Simulation summary

Formula  Symmetry  Method  Volume per atom [Å^3/atom]
In6AlSb7  R3m  PET-OMat-S (machine-learned potential)  35.6
PdAl  R-3m  LDA  13.8